formula  symmetry  system  theory  result
P2Te2O9  Cc  S on O's site, site 4a at 0.48 0.11 0.39  DFT-HSE06  transition level ε(+2/0) measured from the VBM 1.64 eV; transition level ε(+2/0) measured down from the CBM 3.43 eV
pyrite-type SnO2  Pa-3  interstitial Li  r2SCAN with HSE06 band edges  transition level ε(+1/0) measured from the VBM 2.56 eV; transition level ε(+1/0) measured down from the CBM 0.01 eV